Computed values

compound, symmetry, case, functional, remark, result
CH2P4, "P1, no. 1", -, rVV10, -, calculated band gap 0.89 eV
Cd2Cs2SSe2, "C2/m, no. 12", -1% biaxial strain in the (100) plane, SevenNet-0+D3(BJ) (machine-learned potential), -, "energy relative to the unstrained cell 0.709 meV/atom; mean in-plane stress, positive in tension -0.345 GPa"
CuAgTi, "I4mm, no. 107", on the lattice of ZrAgCu, DFT-PBEsol, -, net magnetic moment 0.15 μB per atom
W4TiTa3, "P4/mmm, no. 123", -, DFT-PBEsol, -, formation energy -0.05 eV per atom
RuMo2W3, "P4/mmm, no. 123", -, DFT-r2SCAN, -, "resistivity times mean free path, ρλ (along c) 13.93 10⁻¹⁶ Ω m²"
Sn2Pb2Se2STe, "Cm, no. 8", +1% biaxial strain in the (001) plane, DFT-HSE06, "doubtful: the cells may differ in a second way, such as a distortion that only some of them made, so their differences needn't come from the stated change; without LO-TO splitting", highest zone-center phonon frequency 170 cm⁻¹
Al2ZrGe, "I4/mmm, no. 139", -, HSEsol, -, density of states within about 0.2 eV of the Fermi level 0.328 states/eV per atom; mean Fermi velocity 5.977 10⁵ m/s
AgNi2W, "P4/mmm, no. 123", -, DFT-PBEsol, -, bulk modulus 205 GPa
SrCaMo2O8, I-4, -, RS-DDH, -, calculated band gap 5.87 eV
Cu3AsS2Se2, "C2, no. 5", -, r²SCAN+D3(BJ)-ATM, -, density of states within about 0.2 eV of the Fermi level 0.153 states/eV per atom
RhRuAl2, Fm-3m, -, DFT-r2SCAN, -, density of states within about 0.2 eV of the Fermi level 0.255 states/eV per atom; mean Fermi velocity 8.998 10⁵ m/s; shear modulus (Hill average) 133.6 GPa; Young's modulus (Hill average) 333.7 GPa; elastic constant C11 406.3 GPa; elastic constant C12 129.4 GPa
ZnPd2Zr, "I4/mmm, no. 139", -, DFT-HSE06, -, formation energy -0.81 eV per atom